Simulation summary

With SCAN0, we obtain for NaLiBeGeSe4 (space group I-4) (-1% uniaxial strain along [001]) a computed band gap of 3.93 eV.
Calculations on Na3VTe4 (space group R3m) with GGA-PBEsol yield a bulk modulus of 21 GPa.
Calculations on K1 Na1 O6 Ta2 (space group Amm2) with GGA-PBEsol yield a computed band gap of 2.16 eV.
With GGA-PBEsol, we obtain for Al1 Ce2 Rh3 (space group R-3m) a density of 9.755 g/cm³, a mean distance to the nearest neighbour of 2.649 Å, a lattice constant a of 5.585 Å, a lattice constant c of 11.64 Å and a mean distance from the Ce site to its 16 nearest neighbours of 3.152 Å.
With GGA-PBEsol, we obtain for C3 Hf2 Ru2 (space group C2/m) (on the lattice of Cr2Hf2C3) a density of states within about 0.2 eV of the Fermi level of 0.519 states/eV per atom.
With GLLB-SC, we obtain for thoreaulite (Ta2SnO6) (-4.5% biaxial strain in the (010) plane, other dimensions held) a hole mass (harmonic mean over directions) of 1.002 m_e.
With GGA-PBEsol, we obtain for ZrNbSi2Sb2 (space group P4mm) a computed band gap of 0.00 eV.
Calculations on SrSb4O6Br2 (space group I4/mmm) with BEEF-vdW yield a volume of 19.9 Å³ per atom.
Calculations on Cr5 Cu1 Se8 (space group F-43m) (+2.4% biaxial strain in the (001) plane) with HSE yield a largest spin moment on one atom of 3.543 μB.
Calculations on Ag2 Cu1 In2 (space group C2/m) (+3% biaxial strain in the (010) plane, other dimensions held) with r²SCAN yield a mean distance to the nearest neighbour of 2.738 Å, a shortest distance from Cu to its first shell of neighbours of 2.723 Å and a longest distance from Cu to its first shell of neighbours of 2.760 Å.
Calculations on BaAgSb (space group P-6m2) with HSEsol yield a computed band gap of 0.51 eV.
Calculations on O1 Pr1 Se2 V1 (space group C2/m) (-1% biaxial strain in the (001) plane) with GGA-PBEsol yield a volume of 17.5 Å³ per atom.